DFT results

crystal & symmetry & system & theory & remark & highest optical phonon frequency at Γ [cm-1] \\
\hline
omega-Nb & P6/mmm & +1.5% uniaxial deformation along [1-100] & HSEsol & without LO-TO splitting & 206 \\
ordered CdSe$_{0.25}$Te$_{0.75}$ & Pm & (001) plane strained biaxially by -1.5% & bond-order (force field) & without LO-TO splitting & 214 \\
Pb$_{2}$SrO$_{2}$F$_{2}$ & C2/m & - & rVV10 & without LO-TO splitting & 418 \\
Pd$_{2}$WTi$_{3}$ & Cmmm & under 1.5 GPa pressure & DFT-PBEsol & without LO-TO splitting & 265 \\
YNi3ZnAl & P2/m & - & MACE-MPA-0 (machine-learned potential) & without LO-TO splitting & 345 \\
Pd$_{3}$CaB & P4mm & - & HSE12s & without LO-TO splitting & 463 \\
CuScSi & P6$_{3}$/mmc & (0001) plane strained biaxially by +1.6% & DFT-HSE06 & without LO-TO splitting & 328 \\
Cd4HgSe5 & R3m & at 4 GPa & DFT-r2SCAN & without LO-TO splitting & 213 \\
GaFe & Cmcm & - & DFT-r2SCAN & not the ground state; without LO-TO splitting & 280 \\
ScGe$_{2}$ & Cmcm & (001) plane strained biaxially by +1% & DFT-r2SCAN & without LO-TO splitting & 266 \\
AlAsSiSe & P3m1 & +2% uniaxial deformation along [11-20] & rVV10 & without LO-TO splitting & 474 \\
ZnPt$_{2}$Sc$_{3}$ & P4/mmm & - & MACE-MPA-0 (machine-learned potential) & without LO-TO splitting & 218 \\
InPt$_{2}$Cd & Pmm2 & - & PET-OMat-S (machine-learned potential) & without LO-TO splitting & 164 \\
AlScPAs & R3m & - & r²SCAN+D3(BJ)-ATM & without LO-TO splitting & 428 \\
ordered In$_{0.5}$Ga$_{0.5}$YN$_{2}$ & R3m & +2.4% uniaxial deformation along [11-20] & DFT-PBEsol & without LO-TO splitting & 641 \\
Ba3V2O8 & R-3m & - & DFT-PBEsol & without LO-TO splitting & 861 \\
ordered Hg$_{0.6}$Zn$_{0.4}$Te & I-4m2 & -2.4% uniaxial deformation along [001] & DFT-r2SCAN & without LO-TO splitting & 177 \\
NiV$_{5}$ & Cmmm & cell parameters taken from V$_{5}$Pt & DFT-HSE06 & without LO-TO splitting & 284 \\
HfOsCoGa & F-43m & - & DFT-PBEsol & without LO-TO splitting & 209 \\
SnGe2O6 & P-31m & - & SevenNet-l3i5 (machine-learned potential) & without LO-TO splitting & 697 \\
Ni$_{2}$Y & Fd-3m & - & DFT-r2SCAN & without LO-TO splitting & 251 \\
Ir$_{2}$TiMg & Fm-3m & - & DFT-r2SCAN & without LO-TO splitting & 352 \\
eta-Sn$_{4}$Au & Ccce & +1.6% uniaxial deformation along [001] & HSE12s & without LO-TO splitting & 139 \\
CuCoBaP$_{2}$ & I-4m2 & - & SevenNet-l3i5 (machine-learned potential) & without LO-TO splitting & 344 \\
In$_{4}$NAs$_{2}$P & P3m1 & - & DFT-PBEsol & without LO-TO splitting & 496 \\
SnPt$_{5}$ & C2/m & - & DFT-r2SCAN & without LO-TO splitting & 185 \\
W$_{2}$TiC$_{2}$ & Immm & - & DFT-HSE06 & without LO-TO splitting & 731 \\
HfTi4S3Se7 & P3m1 & - & rVV10 & without LO-TO splitting & 323 \\
Ag$_{2}$CuZr & I4/mmm & - & DFT-PBEsol & without LO-TO splitting & 208 \\
Al$_{2}$BaSe$_{2}$Te$_{2}$ & Cccm & -1% uniaxial deformation along [100] & DFT-PBEsol & without LO-TO splitting & 396 \\
Bi2O2S & P-3m1 & +2% biaxial strain in the (0001) plane & PET-OMat-S (machine-learned potential) & without LO-TO splitting & 385 \\
ordered Cs$_{0.25}$Rb$_{0.25}$K$_{0.5}$I & P2/m & under 4 GPa pressure & r²SCAN+D3(BJ)-ATM & without LO-TO splitting & 169 \\